{"formula": "molybdenum(IV) selenide (MoSe2)", "case": "isolated sheet, ε_biax = -0.5% in plane", "xc": "CHGNet 0.3.0 (machine-learned potential)", "lowest optical phonon at the zone centre (negative if imaginary) [cm⁻¹]": 121.3}
{"formula": "titanium orthosilicate (TiSiO4)", "sg": "P6_3mc", "xc": "SevenNet-l3i5 (machine-learned potential)", "remark": "without LO-TO splitting", "highest zone-center phonon frequency [cm⁻¹]": 1058}